compound & system & theory & remark & ⁶⁷Zn quadrupolar coupling constant C_Q [MHz] \\
\hline
amorphous InGaZnO4 (cooled at 3 K/ps) & Zn atom (bonded to 4 O at 1.88 to 2.06 Å), defect-free, quenched sample 7 & LAK on r²SCAN geometries & such values missed their lab check; a learned potential made the glass & 25.1 \\